Task: estimate the GGA-PBEsol result for the (010) surface of BaN2 (C2/c) (8.7 Å film).
Answer: vacuum work function 1.86 eV

Task: estimate the r2SCAN+D3(BJ) result for substitutional Ta on the Mo site (Ta_Mo) in rhombohedral molybdenum disulphide (site fraction 1/12).
Answer: lattice parameter along the a axis 3.191 Å, unit-cell edge length c 18.15 Å, ⟨d⟩ from the doped site to its 6 NNs 2.436 Å and volume change per atom -0.163 %

Task: estimate the GGA-PBEsol result for substitutional Cl on the C site (Cl_C) in Zr2CN (P4/mmm, No. 123) (site fraction 1/8).
Answer: electronic DOS in a window of about ±0.4 eV centered on the Fermi energy 0.294 states/eV per atom

Task: estimate the GGA-PBE result for Ba2LaCu3O7 (La-123) (Pmmm, No. 47) (remark: doubtful).
Answer: electronic DOS in a window of about ±0.4 eV centered on the Fermi energy 0.359 states/eV per atom

When AlN (P63mc) is measured, the ionisation energy is 9.5 eV (air-exposed epitaxial film, unchanged after sputter and anneal, synchrotron ARUPS).
Task: estimate the HSE result for the layered hexagonal aluminum nitride(11-20) surface (film thickness 8.3 Å).
Answer: valence band maximum below the vacuum level 5.49 eV

Q: What does GGA-PBEsol give for substitutional O on the N site (O_N) in WC-type tungsten mononitride (site fraction 1/18)?
A: The substitutional energy is -0.27 eV.

Task: estimate the GGA-PBE result for the (100) surface of LuRu2Si2 (I4/mmm) (4.2 Å film).
Answer: electronic DOS in a window of about ±0.2 eV centered on the Fermi energy 1.020 states/eV per atom

Task: estimate the rev-vdW-DF2 result for FeAlO2Cl2 (Pmm2, No. 25) (remark: not the ground state).
Answer: average volume per atom 15.4 A^3/atom

Task: estimate the GGA-PBEsol result for the PtNi2Al3(1 0 0) surface (Cmmm, No. 65) (film thickness 4.1 Å).
Answer: vacuum work function 4.88 eV

Task: estimate the LDA result for the Ti3Ag(1 1 1) surface (Pm-3m, No. 221) (film thickness 7.0 Å) (remark: doubtful: it includes the strain energy of another functional's geometry).
Answer: specific surface energy 2.02 J m⁻²

Task: estimate the PBE+D3(BJ) result for a two-dimensional structure of PbMnCl2I2 (P2/m, No. 10) (1-layer slab).
Answer: E_form -0.94 eV atom⁻¹

Task: estimate the r2SCAN+D3(BJ) result for a (100) film of Hf2Pd (about 8 Å thick, with Hg for the outermost Pd).
Answer: vacuum work function 3.43 eV

When In (tetragonal, In type, I4/mmm) is measured, the work function is 4.08 eV.
Q: What does GGA-PBEsol give for the (001) surface of In (I4/mmm) (11.2 Å film)?
A: The vacuum work function is 4.09 eV.

Q: What does GGA-PBE give for the TaMoN2(10-10) surface (P-3m1, No. 164) (film thickness 9.9 Å)?
A: The electronic DOS in a window of about ±0.2 eV centered on the Fermi energy is 0.401 states/eV per atom.

Task: estimate the LDA result for the MnFe(1 1 0) surface (Pm-3m, No. 221) (film thickness 11.6 Å) (remark: doubtful).
Answer: electronic DOS in a window of about ±0.2 eV centered on the Fermi energy 1.340 states/eV per atom, spin polarization ratio near the Fermi energy 35.74 % and max. atomic spin moment m_s 2.673 μB

Q: What does GGA-PBEsol give for Cs2TeSeO8 (I-4m2)?
A: The E_form is -0.84 eV atom⁻¹.

Task: estimate the PBE+D3(BJ) result for ordered Sn0.5Si0.5O2 (C222_1, No. 20) (remark: doubtful: it relaxed to a cell whose proportions differ from the given one's by over 8%).
Answer: average volume per atom 14.2 A^3/atom

Q: What does GFN1-xTB (tight binding) give for ZrTa2Si9C12 (P31m, No. 157)?
A: The average volume per atom is 12.1 A^3/atom.

Task: estimate the GGA-PBEsol result for ordered Zn0.75Cd0.25S (P-43m, No. 215).
Answer: average volume per atom 20.5 A^3/atom

Q: What does GGA-PBEsol give for a neutral O vacancy (next to 2 Ti and 1 Zr) in ZrTiO4 (I-4m2) (under -1% of biaxial strain in the (001) plane, 30-atom cell)?
A: The mean radial displacement of the defect's first coordination shell (positive outward) is 0.172 Å and the largest atomic shift in the host crystal is 0.196 Å.

Q: What does GGA-PBEsol give for the neutral S vacancy (V_S) in ordered Zn0.25Cd0.75S (P-43m, No. 215) (32-atom cell, chemical potentials of the pure elements)?
A: The defect formation enthalpy ΔH_f is 2.49 eV.

Q: What does GGA-PBEsol give for Mn substituting for Mo (site 1 of 2) in MoN (P63/mmc) (under -0.8% of biaxial strain in the (0001) plane, 1 in 16)?
A: The substitutional energy is 0.73 eV.

Task: estimate the GGA-PBE result for the Co2Si-type dinickel germanide(0 0 1) surface (film thickness 14.6 Å).
Answer: vacuum work function 4.48 eV

Q: What does PET-OMAD-S (machine-learned potential) give for the ordered Ca0.5Sr0.5O2(1 0 0) surface (I422, No. 97) (film thickness 4.9 Å)?
A: The specific surface energy is 1.01 J m⁻².

Task: estimate the GGA-PBE result for the Ca4ZnO5(1 1 0) surface (I4/m, No. 87) (film thickness 5.3 Å).
Answer: E_vac − E_CBM 1.46 eV

Q: What does r²SCAN give for substitutional S on the Br site (S_Br) in ordered CsCl0.5Br0.5 (R-3m, No. 166) (site fraction 1/7) (remark: doubtful: it includes the strain energy of another functional's geometry)?
A: The substitutional energy is 3.33 eV.

Q: What does r²SCAN give for Hf2ZrCN2 (P-3m1, No. 164)?
A: The electronic DOS in a window of about ±0.2 eV centered on the Fermi energy is 0.264 states/eV per atom.

Task: estimate the AM05 result for P substituting for As in Mg2AgCuAs2 (P-4m2) (1 in 8) (remark: doubtful: it includes the strain energy of another functional's geometry).
Answer: substitutional energy -0.02 eV

Task: estimate the HSE result for ordered In0.5Ga0.5AlSeS2 (Pm, No. 6) (remark: doubtful: it includes the strain energy of another functional's geometry).
Answer: mixing enthalpy with respect to Pm InGaAl2Se6 and Pm InGaAl2S6 9.310 meV atom⁻¹

Task: estimate the WC result for TiTaGe2Si2 (F222, No. 22).
Answer: electronic DOS in a window of about ±0.4 eV centered on the Fermi energy 0.297 states/eV per atom

Experiment gives ZrO2 (tetragonal, P42/nmc) a mean surface energy of 0.9 J/m² (powder, nanostructure, surface enthalpy, nanocrystalline, area from XRD crystallite size, oxide melt solution calorimetry).
Q: What does GGA-PBEsol give for the tetragonal zirconium dioxide(1 0 0) surface (film thickness 7.2 Å) (remark: doubtful: it includes the strain energy of another functional's geometry)?
A: The specific surface energy is 1.06 J m⁻².

Task: estimate the PBEsol+D3(BJ) result for substitutional I on the S site (I_S) in CuBiSCl2 (Cmcm, No. 63) (site fraction 1/6) (remark: doubtful: it includes the strain energy of another functional's geometry).
Answer: substitutional energy 0.98 eV